Calculated properties

TaNb2Ru3 (P4/mmm), -1.2% equibiaxial strain in (100) by SevenNet-0 (machine-learned potential) => V/N 16.2 Å³/atom